Calculated properties

rhombohedral HfTaCr2C4 (hafnium tantalum chromium carbide) (R-3m) | PET-OMat-S (machine-learned potential) | elastic stiffness coefficient c44: 158.7 GPa | ν_VRH: 0.233 | polycrystalline longitudinal sound velocity: 6.241 km/s | aggregate shear-wave velocity VS: 3.684 km/s | Debye characteristic temperature from elastic data: 558.0 K
CrCu5P (P4/mmm) | MACE-MPA-0 (machine-learned potential) (remark: not the ground state) | elastic stiffness coefficient c44: 51.57 GPa | ν_VRH: 0.356 | polycrystalline longitudinal sound velocity: 4.909 km/s | aggregate shear-wave velocity VS: 2.319 km/s | Debye characteristic temperature from elastic data: 327.4 K